| compound | system | functional | remark | result |
|---|---|---|---|---|
| Q³ α-cristobalite SiO2(101) surface (4.9 SiOH nm⁻²) | band of the bend of OH bonded to Si (the highest in wavenumber of 3 such; one mode per cell) at the reacting site before the step Hf-O-H* + ZrCl4 → Hf-O-ZrCl3* + HCl (earlier: HfCl4 binds at O-H and loses Cl as HCl, then H2O replaces the grafted group's Cl with OH, releasing HCl (three times)), 1.6 nm² surface cell | PBEsol | not checked against measurements | out-of-plane IR intensity per cell 27 km/mol |
| Si(100)-(2×1):H with one H bonded to each Si of every dimer | band of the symmetric C-H stretch of CH2 bonded to two C (mixed with the symmetric C-H stretch of CH2 bonded to C and Si; one mode per cell) at the reacting site after the step Si-H* + Si(nPr)Cl3 → Si-Si(nPr)Cl2* + HCl, 1.2 nm² surface cell | r2SCAN+rVV10 | not checked against measurements; this method's intensities are noisy on Si and Ge, and weak ones by twofold or more; the product may have lower forms | out-of-plane IR intensity per cell 3.9 km/mol |
| β-Si3N4(0001) covered with NH2 (6.0 nm⁻²) and NH (6.0 nm⁻²) | band of the skeletal bend at CH bonded to two C and Hf (mixed with the skeletal bend at Hf bonded to five C and three N; bend of CH bonded to two C and Hf; the higher in wavenumber of 2 such; 2 modes per cell) at the reacting site after the step N-H* + HfCp(NMe2)3 → N-Hf(C5H5)(NMe2)2* + HNMe2, 1.5 nm² surface cell | PBEsol | not checked against measurements; the product may have lower forms; rough, from few k-points | I_IR per cell (in-plane, x + y) 1.8 km/mol |
| Ge(100)-(2×1):H with one H bonded to each Ge of every dimer | band of the Ge-Si stretch of Si bonded to three C and Ge (mixed with the motion of the slab's own bonds; one mode per cell) at the reacting site after the step Ge-H* + SiMe3(NMe2) → Ge-SiMe3* + HNMe2, 1.3 nm² surface cell | PBEsol | not checked against measurements; the product may have lower forms; rough, from few k-points | I_IR per cell (in-plane, x + y) 10 km/mol |
| clean (111) surface of copper | band of the in-plane vibration of H bonded to three Cu (the higher in wavenumber of 2 such; one mode per cell) at the reacting site after the step aniline → NHPh* + H* (aniline dissociates at a bond to H), 0.9 nm² surface cell | rev-vdW-DF2 | not checked against measurements; the product may have lower forms | out-of-plane IR intensity per cell 0.0 km/mol |
| hydroxylated monoclinic HfO2(-111) slab carrying 2.3 bridging and 2.3 terminal OH groups per square nanometer | band of the bend of OH bonded to two Hf (the 2nd highest in wavenumber of 3 such; one mode per cell) at the reacting site after the step O-H* + MoO2Cl2 → O-MoO2Cl* + HCl, 1.3 nm² surface cell | r2SCAN+rVV10 | not checked against measurements; the product may have lower forms | out-of-plane IR intensity per cell 6.3 km/mol |
| AlN(10-10) fully covered with Al–NH2 and N–H groups (one adsorbate per top-layer Al or N) | band of the Mo-N stretch of NH bonded to Al and Mo (mixed with the Al-N stretch of NH bonded to Al and Mo; bend of NH bonded to Al and Mo; one mode per cell) at the reacting site after the step N-H* + MoO2Cl2 → N-MoO2Cl* + HCl, 0.9 nm² surface cell | r2SCAN+rVV10 | not checked against measurements; the product may have lower forms | out-of-plane IR intensity per cell 53 km/mol |
| TiN(111), with a full layer of NH in the places of the next N | band of the bend of NH bonded to three Ti (the 2nd highest in wavenumber of 3 such; 10 modes per cell), 0.9 nm² surface cell | rev-vdW-DF2 | not checked against measurements; an idealized termination; less sure, as it couples to atoms that were held | out-of-plane IR intensity per cell 0.0 km/mol |
| OH-terminated α-Al2O3(0001) with 15.3 bridging OH nm⁻² | band of the antisymmetric C-H stretch of CH3 bonded to O (5 modes per cell) at the reacting site after the step O-H* + Hf(OMe)4 → O-Hf(OMe)3* + MeOH, 1.4 nm² surface cell | r2SCAN+rVV10 | not checked against measurements; the product may have lower forms | out-of-plane IR intensity per cell 110 km/mol |
| clean Si0.5Ge0.5(001)-2×1 | band of the Si-H stretch of SiH3 bonded to Si (one mode per cell) at the reacting site after the step SiH4(g) → SiH3* + H* (at the two atoms of one dimer (bare Si and bare Si)), 2.5 nm² cell | r2SCAN+rVV10 | not checked against measurements; this method's intensities are noisy on Si and Ge, and weak ones by twofold or more; the product may have lower forms | out-of-plane IR intensity per cell 19 km/mol |
| otherwise clean GaN(10-10) | band of the N-H stretch of NH bonded to three Ga (one mode per cell) at the reacting site before the step H* + H* → H2(g) (at two bonded surface atoms (Ga-H and N-H)), 1.3 nm² cell | r2SCAN+rVV10 | not checked against measurements | out-of-plane IR intensity per cell 2.7 km/mol |